Computed values

| Crystal | Symmetry | Functional | Remark | Mean Fermi velocity [10⁵ m/s] |
|---|---|---|---|---|
| PbSiCSn | No. 25 | PBE | doubtful | 7.486 |